DFT results

Calculations on a (01-12)-oriented surface of Li3AcAs2 in P-3m1 with r2SCAN yield a surface energy per unit area of 0.7 J/m2.
Calculations on CuIrO4 in Cmmm with r2SCAN yield a bulk elastic modulus of 208 GPa.